Ce1 S6 Y3 [P21/m] by DFT-HSE06 → magnetization M 0.1 μB/atom